Computed values

Compound & Space group & Case & Theory & Remark & Result \\
\hline
hafnium(IV) oxide & P4$_2$/nmc & - & r2SCAN+rVV10 & - & mean surface energy of the equilibrium shape 1.59 J/m²; share of the equilibrium shape on its main form of face 46 %; flatness of the equilibrium shape 1.2; elongation of the equilibrium shape 1; sphericity of the equilibrium shape 0.913; formation energy of a 5 nm particle -3.679 eV per atom \\
B2 Ni1 Sc1 & Pnma & - & DFT (r2SCAN) & - & mean surface energy of the equilibrium shape 2.08 J/m²; share of the equilibrium shape on its main form of face 31 %; flatness of the equilibrium shape 1.071; elongation of the equilibrium shape 1.18; formation energy of a 5 nm particle -0.466 eV per atom \\
B1 Sc5 Se4 & C2/m & - & DFT (r2SCAN) & - & mean surface energy of the equilibrium shape 0.74 J/m²; share of the equilibrium shape on its main form of face 64 %; flatness of the equilibrium shape 1.007; elongation of the equilibrium shape 1.12; sphericity of the equilibrium shape 0.84; formation energy of a 5 nm particle -1.514 eV per atom \\
Cs1 Ir2 O6 & Fd$\bar{3}$m & - & DFT-PBEsol & with most of the surface rearranged & mean surface energy of the equilibrium shape 0.915 J/m²; flatness of the equilibrium shape 1; elongation of the equilibrium shape 1; sphericity of the equilibrium shape 0.96; formation energy of a 5 nm particle -0.913 eV per atom \\
Cu1 In1 Ti1 & P6$_3$/mmc & - & DFT (r2SCAN) & - & mean surface energy of the equilibrium shape 1.38 J/m²; share of the equilibrium shape on its main form of face 41.1 %; flatness of the equilibrium shape 1.06; elongation of the equilibrium shape 1; sphericity of the equilibrium shape 0.96; formation energy of a 5 nm particle 0.025 eV per atom \\
Fe2Co2Al & I4/mmm & - & DFT (r2SCAN) & - & mean surface energy of the equilibrium shape 2.51 J/m²; flatness of the equilibrium shape 1; elongation of the equilibrium shape 1.016; sphericity of the equilibrium shape 0.95; formation energy of a 5 nm particle -0.063 eV per atom \\
Ge1 Hf1 Ho1 & P4/nmm & - & DFT (LDA) & - & mean surface energy of the equilibrium shape 1.42 J/m²; share of the equilibrium shape on its main form of face 38 %; flatness of the equilibrium shape 1.6; elongation of the equilibrium shape 1; sphericity of the equilibrium shape 0.89; formation energy of a 5 nm particle -0.460 eV per atom \\
Be1 Mo1 Os1 & Pnma & - & DFT (r2SCAN) & - & mean surface energy of the equilibrium shape 3.15 J/m²; share of the equilibrium shape on its main form of face 19 %; flatness of the equilibrium shape 1; elongation of the equilibrium shape 1.06; sphericity of the equilibrium shape 0.96; formation energy of a 5 nm particle 0.152 eV per atom \\
Ba1 O7 Sr1 Ta2 & Cmcm & - & r2SCAN+rVV10 & - & mean surface energy of the equilibrium shape 1.04 J/m²; share of the equilibrium shape on its main form of face 41 %; flatness of the equilibrium shape 1.58; sphericity of the equilibrium shape 0.86; formation energy of a 5 nm particle -3.234 eV per atom \\
Mg3 Pd3 Zn2 & R3m & - & r2SCAN+rVV10 & - & mean surface energy of the equilibrium shape 1.352 J/m²; flatness of the equilibrium shape 1.02; elongation of the equilibrium shape 1; sphericity of the equilibrium shape 0.96; formation energy of a 5 nm particle -0.367 eV per atom \\
Sc5 Si1 Te4 & R$\bar{3}$m & - & r2SCAN+rVV10 & - & mean surface energy of the equilibrium shape 0.97 J/m²; share of the equilibrium shape on its main form of face 42 %; flatness of the equilibrium shape 1; elongation of the equilibrium shape 1.11; sphericity of the equilibrium shape 0.94; formation energy of a 5 nm particle -1.082 eV per atom \\
Ag3 Hg2 In3 Te8 & P$\bar{4}$ & - & r2SCAN+rVV10 & - & mean surface energy of the equilibrium shape 0.352 J/m²; flatness of the equilibrium shape 1.11; sphericity of the equilibrium shape 0.92; formation energy of a 5 nm particle -0.166 eV per atom \\
B1 Ir6 Pa2 & Fm$\bar{3}$m & - & DFT-PBEsol & - & mean surface energy of the equilibrium shape 2.304 J/m²; share of the equilibrium shape on its main form of face 49 %; flatness of the equilibrium shape 1; elongation of the equilibrium shape 1; sphericity of the equilibrium shape 0.97; formation energy of a 5 nm particle -0.499 eV per atom \\
Ru5 Si3 Zr2 & R$\bar{3}$m & - & DFT (r2SCAN) & - & mean surface energy of the equilibrium shape 2.09 J/m²; share of the equilibrium shape on its main form of face 42 %; flatness of the equilibrium shape 1.038; elongation of the equilibrium shape 1; sphericity of the equilibrium shape 0.93; formation energy of a 5 nm particle -0.512 eV per atom \\
Ti2GaC MAX phase & P63/mmc & - & DFT (r2SCAN) & - & mean surface energy of the equilibrium shape 2.17 J/m²; share of the equilibrium shape on its main form of face 42 %; flatness of the equilibrium shape 1; elongation of the equilibrium shape 1.17; sphericity of the equilibrium shape 0.93; formation energy of a 5 nm particle -0.614 eV per atom \\
Cl1 O1 Rb3 & Pnma & - & r2SCAN+rVV10 & - & mean surface energy of the equilibrium shape 0.29 J/m²; share of the equilibrium shape on its main form of face 40 %; flatness of the equilibrium shape 1.018; elongation of the equilibrium shape 1.01; sphericity of the equilibrium shape 0.93; formation energy of a 5 nm particle -1.494 eV per atom \\
Al4 C5 Ta2 & R$\bar{3}$m & - & DFT-PBEsol & - & mean surface energy of the equilibrium shape 1.488 J/m²; share of the equilibrium shape on its main form of face 62 %; flatness of the equilibrium shape 1.43; elongation of the equilibrium shape 1; sphericity of the equilibrium shape 0.83; formation energy of a 5 nm particle -0.107 eV per atom \\
Fe6CoSi & R-3m & - & DFT (r2SCAN) & - & mean surface energy of the equilibrium shape 2.501 J/m²; flatness of the equilibrium shape 1.02; elongation of the equilibrium shape 1; sphericity of the equilibrium shape 0.97; formation energy of a 5 nm particle 0.064 eV per atom \\
ScTiP & Pnma & - & r2SCAN+rVV10 & - & mean surface energy of the equilibrium shape 1.85 J/m²; share of the equilibrium shape on its main form of face 31 %; flatness of the equilibrium shape 1.064; elongation of the equilibrium shape 1; sphericity of the equilibrium shape 0.96; formation energy of a 5 nm particle -1.001 eV per atom \\
MgZrBi & P4/nmm & - & DFT (r2SCAN) & - & mean surface energy of the equilibrium shape 0.53 J/m²; flatness of the equilibrium shape 1.056; elongation of the equilibrium shape 1; sphericity of the equilibrium shape 0.88; formation energy of a 5 nm particle -0.102 eV per atom \\
Nb1 O6 Ti2 & P4$_2$/mnm & - & DFT (r2SCAN) & - & mean surface energy of the equilibrium shape 0.84 J/m²; share of the equilibrium shape on its main form of face 67 %; flatness of the equilibrium shape 1; elongation of the equilibrium shape 1.77; sphericity of the equilibrium shape 0.85; formation energy of a 5 nm particle -3.059 eV per atom \\
Hf2Zr2C3 & C2/c & - & DFT (r2SCAN) & - & mean surface energy of the equilibrium shape 2.03 J/m²; share of the equilibrium shape on its main form of face 54.9 %; flatness of the equilibrium shape 1.01; elongation of the equilibrium shape 1.04; sphericity of the equilibrium shape 0.85; formation energy of a 5 nm particle -0.703 eV per atom \\
Y3MnCo8 & R-3m & - & DFT (r2SCAN) & - & mean surface energy of the equilibrium shape 1.664 J/m²; share of the equilibrium shape on its main form of face 30 %; flatness of the equilibrium shape 1.04; elongation of the equilibrium shape 1; sphericity of the equilibrium shape 0.96; formation energy of a 5 nm particle 0.097 eV per atom \\
Cd1 Hg4 Se5 & I$\bar{4}$m2 & face: (1 1 0) & r2SCAN+rVV10 & - & mean surface energy of the equilibrium shape 0.32 J/m²; share of the equilibrium shape on its main form of face 39 %; flatness of the equilibrium shape 1.36; elongation of the equilibrium shape 1; sphericity of the equilibrium shape 0.90; formation energy of a 5 nm particle -0.249 eV per atom \\
Ge3 Sc1 & Cmcm & - & DFT-PBEsol & - & mean surface energy of the equilibrium shape 1.106 J/m²; share of the equilibrium shape on its main form of face 39 %; flatness of the equilibrium shape 1.04; elongation of the equilibrium shape 1.05; sphericity of the equilibrium shape 0.95; formation energy of a 5 nm particle -0.323 eV per atom \\
Er1 Ir2 Zr3 & Fd$\bar{3}$m & - & DFT (r2SCAN) & - & mean surface energy of the equilibrium shape 1.56 J/m²; share of the equilibrium shape on its main form of face 42.3 %; flatness of the equilibrium shape 1; elongation of the equilibrium shape 1; sphericity of the equilibrium shape 0.97; formation energy of a 5 nm particle -0.407 eV per atom \\
B31 rhodium monogermanide & - & - & DFT (LDA) & - & mean surface energy of the equilibrium shape 1.752 J/m²; share of the equilibrium shape on its main form of face 33 %; flatness of the equilibrium shape 1.17; elongation of the equilibrium shape 1.04; sphericity of the equilibrium shape 0.93; formation energy of a 5 nm particle -0.383 eV per atom \\
N10 Sc5 Zr4 & P$\bar{1}$ & - & DFT (r2SCAN) & - & mean surface energy of the equilibrium shape 1.369 J/m²; share of the equilibrium shape on its main form of face 32 %; flatness of the equilibrium shape 1.04; elongation of the equilibrium shape 1.01; sphericity of the equilibrium shape 0.82; formation energy of a 5 nm particle -1.855 eV per atom \\
Ga1 N2 Ti4 & P6$_3$/mmc & - & DFT (r2SCAN) & - & mean surface energy of the equilibrium shape 2.155 J/m²; elongation of the equilibrium shape 1.35; sphericity of the equilibrium shape 0.90; formation energy of a 5 nm particle -1.141 eV per atom \\
Li2 S4 Si1 Sn1 & I$\bar{4}$2m & - & DFT-PBEsol & - & mean surface energy of the equilibrium shape 0.327 J/m²; share of the equilibrium shape on its main form of face 83 %; flatness of the equilibrium shape 1.05; elongation of the equilibrium shape 1; sphericity of the equilibrium shape 0.90; formation energy of a 5 nm particle -0.868 eV per atom \\
Hf1 N3 Ti2 & C2/m & - & DFT (r2SCAN) & - & mean surface energy of the equilibrium shape 1.45 J/m²; share of the equilibrium shape on its main form of face 63 %; flatness of the equilibrium shape 1.185; elongation of the equilibrium shape 1; sphericity of the equilibrium shape 0.80; formation energy of a 5 nm particle -1.769 eV per atom \\
Hf2 N3 Y2 & R$\bar{3}$m & - & DFT (r2SCAN) & - & mean surface energy of the equilibrium shape 1.239 J/m²; share of the equilibrium shape on its main form of face 46 %; flatness of the equilibrium shape 1; elongation of the equilibrium shape 1.1; sphericity of the equilibrium shape 0.86; formation energy of a 5 nm particle -1.430 eV per atom \\